- polar orthorhombic (Pca21) HfO2, clamped to the polar phase's (101) plane at 0% biaxial strain, in its own lowest orientation: DFT-LDA (remark: not checked against measurements) energy relative to the polar Pca21 film 0.0 meV per formula unit
- silicon-doped tetragonal-phase ZrO$_2$ (P42/nmc), doping level 6.25% of cation sites, clamped to the polar phase's (001) plane at -2% biaxial strain, in its own lowest orientation, one quasi-random Zr30Si2O64 cell: DFT (PBEsol) (remark: the same calculation in r2SCAN+rVV10 missed its lab check) energy relative to the polar Pca21 film -38.2 meV per formula unit
- antipolar orthorhombic Pbca ZrO$_2$ with a magnesium cation fraction of 3.12% and a compensating oxygen-vacancy concentration of 1.56% of O sites, clamped to the polar phase's (111) plane at -1% biaxial strain, in its own lowest orientation, one quasi-random Zr31MgO63 cell: DFT (PBEsol) (remark: not checked against measurements) energy relative to the polar Pca21 film -11.2 meV per formula unit
- t-Hf$_{0.5}$Zr$_{0.5}$O$_2$:Sc (P42/nmc) with 6.25% Sc on the cation sublattice and 1.56% charge-compensating V_O on the O sublattice, clamped to the polar phase's (111) plane at +3% biaxial strain, in its own lowest orientation, one quasi-random Hf15Zr15Sc2O63 cell: HSE06 on r²SCAN+rVV10 geometries (remark: the same calculation in r2SCAN+rVV10 missed its lab check; the tetragonal cell is distorted, and is tetragonal only on average) energy relative to the polar Pca21 film 2.8 meV per formula unit
- ZrO$_2$ with the monoclinic P21/c structure and 6.25% cationic substitution by Ce, clamped to the polar phase's (111) plane at +3% biaxial strain, in its own lowest orientation, one quasi-random Zr30Ce2O64 cell: r²SCAN+rVV10 (remark: not checked against measurements) energy relative to the polar Pca21 film -37.2 meV per formula unit
- tetragonal (P42/nmc) ZrO2 with Al on 6.25% of the cation sites and compensating vacancies on 1.56% of the O sites, clamped to the polar phase's (001) plane at -2% biaxial strain, in its own lowest orientation, one quasi-random Zr30Al2O63 cell: HSE06 on r²SCAN+rVV10 geometries (remark: the same calculation in r2SCAN+rVV10 missed its lab check) energy relative to the polar Pca21 film -5.2 meV per formula unit
- polar orthorhombic (Pca21) ZrO2 with Ba on 3.12% of the cation sites and compensating vacancies on 1.56% of the O sites, clamped to the polar phase's (001) plane at -2% biaxial strain, in its own lowest orientation, one quasi-random Zr31BaO63 cell: HSE06 on r²SCAN+rVV10 geometries (remark: not checked against measurements) energy relative to the polar Pca21 film -20.3 meV per formula unit
- t-ZrO$_2$:Ca (P42/nmc) with 3.12% Ca on the cation sublattice and 1.56% charge-compensating V_O on the O sublattice, clamped to the polar phase's (111) plane at -1% biaxial strain, in its own lowest orientation, one quasi-random Zr31CaO63 cell: r2SCAN meta-GGA (remark: the same calculation in r2SCAN+rVV10 missed its lab check) energy relative to the polar Pca21 film 12.6 meV per formula unit
- antipolar Pbca phase of ZrO$_2$ with 6.25% Ti substitution on the cation sublattice, clamped to the polar phase's (111) plane at +2% biaxial strain, in its own lowest orientation, one quasi-random Zr30Ti2O64 cell: DFT (PBEsol) (remark: not checked against measurements) energy relative to the polar Pca21 film 10.9 meV per formula unit
- antipolar orthorhombic Pbca Hf$_{0.5}$Zr$_{0.5}$O$_2$ with a magnesium cation fraction of 3.12% and a compensating oxygen-vacancy concentration of 1.56% of O sites, clamped to the polar phase's (111) plane at +1% biaxial strain, in its own lowest orientation, one quasi-random Zr16Hf15MgO63 cell: r²SCAN+rVV10 (remark: not checked against measurements) energy relative to the polar Pca21 film -7.2 meV per formula unit
- Mg-doped polar orthorhombic HfO$_2$ (Pca2₁) with Mg on 3.12% of cation sites and charge-compensating vacancies on 1.56% of O sites, clamped to the polar phase's (001) plane at -3% biaxial strain, in its own lowest orientation, one quasi-random Hf31MgO63 cell: DFT-LDA (remark: not checked against measurements) energy relative to the polar Pca21 film -63.4 meV per formula unit
- antipolar orthorhombic Pbca ZrO$_2$ with a scandium cation fraction of 6.25% and a compensating oxygen-vacancy concentration of 1.56% of O sites, clamped to the polar phase's (001) plane at 0% biaxial strain, in its own lowest orientation, one quasi-random Zr30Sc2O63 cell: DFT-LDA (remark: not checked against measurements) energy relative to the polar Pca21 film -9.0 meV per formula unit